DFT results

van der Waals heterostructure of monolayer SnS2 on polar monolayer In2Te3 (α-In2Se3 structure), (toward SnS2) minus (away from SnS2) polarization, 2×2 on √3×√3 rotated by 30°, polar layer strained to fit | rev-vdW-DF2 (remark: not checked against measurements; rough, as the gap is nearly or fully closed) | electrostatic potential step change, top minus bottom vacuum: 0.979 V | average ESP shift at SnS2 sites relative to polar-layer sites: 0.152 V